Calculated properties

r2SCAN predicts that substitutional Li on the Zn site at the (101̄0) IDB* in hexagonal zinc oxide in P6₃mc (defect charge of -1) has a Bader charge on Li at the site closest to the fault plane of 0.90 e, a shortest interatomic distance from Li at the site adjacent to the fault plane (closest site) of 1.953 angstrom, a Bader charge on Li in the bulk-like region far from the fault of 0.89 e and a shortest interatomic distance to Li at a site far from the fault of 1.973 angstrom. CCSD(T)//PBE0-D3(BJ) predicts that the gas-phase reaction LaI3 → LaI2 + I (remark: not checked against measurements) has a bond dissociation enthalpy at 298 K of 373.0 kJ/mol. r2SCAN predicts that TiN in Fm-3m (in shear on (111) along [-1-12], other stresses relaxed) has a minimum phonon frequency over q-points commensurate with a small supercell at a shear strain of 14% (excluding acoustic modes at Γ, imaginary given as negative) of 1.70 THz. r2SCAN+rVV10 predicts that a surface Si atom (bonded to Cl and 2 Si, and to O of the adsorbate; 1.9 Å below the adsorbate-free surface's top heavy atom) beside reacted MeCHO (inserted into a surface Si-Si bond) on Cl–Si(100)(2×1) with one Si–Cl bond per dimer atom (adsorbed at an areal density of 0.85/nm²) (remark: other products may be lower) has an internuclear distance of the silicon-chlorine bond of 2.05 angstrom, a shortest Si-Si bond distance of 2.33 angstrom, a largest bonded Si–Si distance of 2.36 angstrom and a substrate–adsorbate bond distance d(Si–O) of 1.64 angstrom. r2SCAN+rVV10 predicts that a freestanding (100)-oriented antipolar Pbca HfO₂ thin film with a thickness of 6 cation layers (indices based on a 10.0 × 5.2 × 5.0 Å unit cell, bare surfaces) (remark: not checked against measurements) has a mean nearest-neighbor cation–anion distance in cation layer 1 from the surface (two-face average) of 2.075 angstrom, a mean nearest-neighbor cation–anion distance in cation layer 2 from the surface (two-face average) of 2.128 angstrom and a mean nearest-neighbor cation–anion distance in cation layer 3 from the surface (two-face average) of 2.135 angstrom. HSE06 + Boltzmann transport with a constant relaxation time gives SrAu2In2 in Pnma (r2SCAN structure, axes b < a < c) (remark: the same calculation in r2SCAN missed its lab check on Hall coefficients for a constant mean free path) a low-field Hall coefficient R_0 for H ∥ a at T = 295 K of 1.37 ×10⁻¹⁰ m³/C, a weak-field ordinary Hall coefficient at 295 K with the magnetic field along the b axis of -2.60 ×10⁻¹⁰ m³/C, a low-field ordinary Hall coeff. (295 K, B ∥ c, n-type negative) of 2.83 ×10⁻¹⁰ m³/C and an ordinary R_H at 295 K (low-field limit, directional average, negative if electron-like) of 0.535 ×10⁻¹⁰ m³/C. PBEsol gives Nb substituting for Si in orthorhombic titanium disilicide in Fddd (a shortest, b intermediate, c longest) (remark: not checked against measurements) a relative formation energy of Nb (most stable site = 0) under extreme Ti-rich conditions, at which a native defect forms at no energy cost of 0.65 eV, a relative formation energy of Nb (most stable site = 0) under extreme Si-rich conditions, at which a native defect forms at no energy cost of 5.94 eV and a relative formation energy of Nb (most stable site = 0) at chemical potentials midway between the two limits of 3.30 eV. DD-r2SCAN predicts that the complex formed by B substituting for Al and O substituting for N in 2H-aluminum nitride (charge-state-specific ground-state geometry) (remark: not checked against measurements) has a defect relaxation volume for q = 0 of -5.6 Å^3, a strain derivative of the formation energy in charge state 0 under tensile biaxial strain in the (001) plane of 97 meV/%, a strain derivative of the defect formation energy for uniaxial stress along [100] (tensile strain positive), charge state 0, minimum over defect orientations of -7 meV/% and a dE_f/dε for uniaxial stress ∥ [100] (ε > 0 in tension, q = 0, max. over orientations) of 117 meV/%. ωB97M-V//ωB97X-D3(BJ) predicts that gaseous C7H6F2N (SMILES Nc1ccc([C](F)F)cc1) (remark: not checked against measurements) has a first adiabatic ionization energy of 5.94 eV. HSE06 ΔSCF on r2SCAN geometries gives an O atom (neighbours Zn at 2.00 Å (which has 4 O), Zn at 2.02 Å (4 O), In at 2.18 Å (5 O), In at 2.25 Å (6 O); 2.7 Å from the defect) at an O vacancy (charge 0; the missing O was bonded to 2 Ga and 1 Zn; nearest metals Ga at 1.4 Å, Ga at 1.7 Å, Zn at 2.0 Å, Zn at 3.0 Å and In at 3.2 Å) in In-Ga-Zn oxide (amorphous, 2:1:2 metal atomic ratio) (remark: not checked against measurements; a learned potential made the glass) an O 1s core-level shift (CLS) from the mean O binding energy in the pristine film of 0.10 eV. rev-vdW-DF2//r2SCAN+rVV10 predicts that the reaction Ru(tmm)(CO)3 → C7H5O3Ru* + H* (by C-H scission; Ru(tmm)(CO)3 = tricarbonyl(trimethylenemethane)ruthenium) at a full inhibitor layer of 3-hexyne (bound by hexyne → C6H9* + ½ H2; 3.3 per nm²) on clean Mo(110) surface (1.54 nm² of surface per supercell) (remark: not checked against measurements) has an E_TS relative to the separated reactants of 2.11 eV, an energy barrier with respect to the adsorbed state of 2.53 eV, a transition-state energy difference between the inhibited and uninhibited surfaces (inhibited − uninhibited, each at its best site) of 6.71 eV and a ΔE_rxn (separated reactants → adsorbed products) of 0.74 eV. scalar-relativistic r2SCAN gives an isolated pair of neutral F and In atoms (lowest electronic state found, head-on collision, by centre-of-mass energy) (remark: not checked against measurements) a distance of closest approach r_0 at E = 1000 eV of 0.4799 angstrom and a distance of closest approach r_0 at E = 3000 eV of 0.3126 angstrom. ωB97M-V//ωB97X-D3(BJ) predicts that the gas-phase dissociative ionization e⁻ + 1-C4F8 → CF3CFCFCF2 + F⁺ + 2 e⁻ (parent molecule: octafluoro-1-butene) has a thermochemical threshold at 0 K of 21.95 eV. HSE06 (partly with r2SCAN force constants) + T-matrix and Boltzmann transport gives Ag substituting for Si in 3C-silicon carbide in F4̄3m (neutral charge state, spin moment 3 μ_B, defect density 1×10²⁰ cm⁻³, within the RTA at 300 K) (remark: the same calculation in r2SCAN missed its lab check; leaves out scattering by the defect's spin or reorientation; may not be converged in the phonon mesh; from a small supercell, whose images affect the defect strongly) a phonon frequency at 50% cumulative lattice thermal conductivity of 2.8 THz and a mean free path below which phonons carry 50% of the heat of 340 nm. r2SCAN predicts that a Ga atom (neighbours O at 1.81, 1.85, 1.87 and 1.96 Å; nearest metal Ga at 2.80 Å; 4.53 Å from the defect) at an O vacancy (charge +1; the missing O was bonded to 3 Ga; nearest metals Ga at 1.7 Å, Ga at 2.3 Å, Ga at 3.1 Å, Ga at 3.3 Å and Ga at 3.6 Å) in glassy Ga₂O₃ (remark: a learned potential made the glass; this form is never the stable one in HSE06) has an atomic s spin population ρ_s in the PAW sphere of 0.002 electrons, a p-electron spin moment of the atom within its PAW sphere of 0.004 electrons and a d-projected spin population within the atomic PAW sphere of 0.002 electrons. rev-vdW-DF2 predicts that Al(iPr-amd)I2 adsorbed on Al-terminated θ-CuAl2(001) (iPr-amd: N,N'-diisopropylacetamidinate) (remark: this method missed its lab check on binding energies; some starts fell apart, so it may be short-lived) has a free energy of adsorption with harmonic vibrational contributions at 200 °C and 10 Pa of 0.33 eV, a free energy of adsorption with harmonic vibrational contributions at 300 °C and 10 Pa of 0.69 eV and a free energy of adsorption with harmonic vibrational contributions at 400 °C and 10 Pa of 1.04 eV.